When the etch step (*O)3SiF + Cl2(g) → (*O)2SiClF + *OCl (Cl2 breaking the Si-O back bond) on amorphous SiO2 with 4.1 F per nm² (at a site where one Si atom starts bonded to F at 1.56, O at 1.61, O at 1.62, O at 1.63 Å, 1.45 nm² cell) is calculated with r²SCAN+rVV10 (remark: one patch of a glass that a learned potential made; one site of one small amorphous model; the surface is metastable, as it has a lower form), the Bader charge of the reacting Si atom in the activated complex is 3.30 e and the Bader charge of the reacting O atom in the activated complex is -1.26 e.
We ran r²SCAN+rVV10 on the reaction H(g) + CH3* → CH4(g) (abstraction by a radical) at a surface Si atom at a step's edge on 4H-SiC(000-1) with bilayer-height steps and H termination away from the reaction site (H adsorbed on a neighbouring Si atom, 2.62 nm² slab cell) and found that its net charge of the reacting Si atom from Bader analysis of the transition state is 2.50 e, its net charge of the reacting C atom from Bader analysis of the transition state is -0.40 e and its net charge of the reacting H atom from Bader analysis of the transition state is -0.11 e.